{"formula": "a-Ga-Zn-O (cation ratio Ga:Zn = 2:1)", "case": "O atom (bonded to 3 Ga and 1 Zn; 3.11 Å from the defect) at an O vacancy holding two H (charge +2; as one H on metal and a hydroxyl; the missing O was bonded to 2 Ga and 1 Zn; nearest metals Ga at 1.7 Å, Zn at 2.0 Å, Ga at 2.5 Å, Zn at 2.9 Å and Ga at 3.1 Å)", "xc": "r²SCAN", "remark": "such values missed their lab check; a learned potential made the glass; includes a lasting rearrangement of the glass", "¹⁷O quadrupolar coupling constant C_Q [MHz]": -1.75, "quadrupole asymmetry parameter η": 0.14}
{"formula": "reaction Ir(C2H4)2(acac)* → Ir(CH3C(O)CC(CH3)O)(C2H4)2* + H* on Ir(211) precovered with 7.7 NH per nm²", "case": "1.82 nm² cell, acac: acetylacetonate", "xc": "harmonic transition-state theory on rev-vdW-DF2", "remark": "this method missed its lab check on clean surfaces' barriers; the barrier may be far too high, as the path may not begin at the reactant's lowest pose; may be too fast, as any rise to the separated fragments isn't counted", "log10 of the forward rate coefficient in s⁻¹ at 200 °C": -6.1, "log10 of the forward rate coefficient in s⁻¹ at 300 °C": -3.0, "log10 of the forward rate coefficient in s⁻¹ at 400 °C": -0.8, "log10 of the reactive sticking coefficient at 300 °C, neglecting site blocking by the layer": -9.3}
{"formula": "baddeleyite-type HfO2", "case": "vacancy–carbon defect pair (V_O–C_O), on O bonded to 4 Hf at 2.20 Å on average and O bonded to 4 Hf at 2.20 Å on average, magnetization 1 μB per cell at charge -1 and 0 μB per cell at charge -2, not the lowest-energy form at charge -1", "xc": "DD-r²SCAN", "remark": "such barriers missed their lab check, and real ones can be far lower", "classical electron trapping barrier from configuration-coordinate potential energy curves, defect charge -1 before capture [eV]": 0.19, "electron capture barrier from Marcus theory (initial charge state -1) [eV]": 0.16}
{"formula": "the aqueous cleavage of the Si-N bond of Si(OSiH3)(NH2)2-NHSiH3 (a cluster model of silicon oxynitride) by F⁻ with NH4⁺", "case": "3 further explicit waters, etchant at 1 mol/L, its parts already together, associative path", "xc": "PBE0-D3(BJ)/SMD//B3LYP-D4", "remark": "this method missed its lab check; the change with temperature is unreliable; probably overstates the barrier, as another protonated group would leave first; ωB97M-V's Si-N barriers are far below those from measured etch rates", "log10 of the Eyring rate constant per bond (s⁻¹) at 80 °C and 1 M preassociated etchant": 4.5}